Calculations on Zn₅Te₂SSe₂ [P1] (P1 order with 39% unlike pairs) with HSE06 yield an energy relative to the P1 order with 67% unlike pairs of 1.370 meV/atom.
Calculations on Ga₂CuAgTe₃Se [Pc] with HSE06 (remark: doubtful: it includes the strain energy of another functional's geometry) yield an energy relative to the P1 order with 67% unlike pairs of 34.38 meV/atom.